Calculated properties

Ir₅Ni₂Pt₃ (space group Cm, #8)
functional: SOGGA
remark: doubtful: it includes the strain energy of another functional's geometry
mixing energy relative to Ir₄Ni and Pt₄Ni in the R3̄m structure: 46.19 meV/atom

BaPdN (space group P42/mmc)
functional: rev-vdW-DF2
average DOS within approximately ±0.4 eV of the Fermi level: 0.438 states/eV per atom

stannite Cu₂Se₄SnZn, Ca substituting for Sn, substituted fraction x = 1/4
functional: r²SCAN+D3(BJ)-ATM
calculated largest energy gap near the Fermi level: 0.253 eV
calculated electronic gap between occupied and empty levels: 0.000 eV
measured: undoped Cu2Se4SnZn (kesterite, I-4): band gap 1.05 eV (direct, at zone centre, diffuse reflectance and transmission)

GeHfY (space group P4/nmm, #129)
functional: HSE12s
average DOS within approximately ±0.4 eV of the Fermi level: 0.588 states/eV per atom

BaCoO₈V₂ (space group P3̄, #147)
functional: DFT-PBEsol
remark: doubtful; without LO-TO splitting
highest Γ-point phonon frequency: 910 cm⁻¹

Sb₂Ti₈Zn (space group P1̄, #2), neutral Ti vacancy (site 2 of 4), 33-atom supercell
functional: DFT-PBEsol
remark: doubtful: it relaxed to a cell whose proportions differ from the given one's by over 8%
average DOS within approximately ±0.4 eV of the Fermi level: 1.168 states/eV per atom

Ag₂AlInPd₂Zr₂ (space group P4̄m2, #115), neutral Al-on-In antisite, 32-atom supercell
functional: mBEEF
average DOS within approximately ±0.4 eV of the Fermi level: 0.411 states/eV per atom

MgSb₄Te₇ (space group P3̄m1, #164), neutral Sb vacancy (site 1 of 2), supercell size: 48 atoms, reference: pure elements
functional: PBEsol+D3(BJ)
remark: doubtful: it includes the strain energy of another functional's geometry
formation energy: 2.4 eV

FeSi-type AlPt, Cr substituting for Al, substituted fraction x = 1/16
functional: DFT-PBEsol
ΔE_sub: 2.4 eV

CoCu₈ (space group I4/mmm, #139), (100) facet, 11.3 Å thin film
functional: DFT-PBEsol
surface energy σ: 2.0 J m-2

gamma′-GaSe, two-dimensional (2D) nanosheet, 2-layer
functional: r²SCAN+rVV10
valence band maximum below the vacuum level: 5.7 eV
measured: GaSe (phase not stated): ionisation energy 5.4 eV

HgPb₅Te₆ (space group C2/m, #12), neutral Te vacancy (site 1 of 2), supercell size: 36 atoms, reference: pure elements
functional: optB86b-vdW
remark: doubtful: it includes the strain energy of another functional's geometry
formation energy: 0.7 eV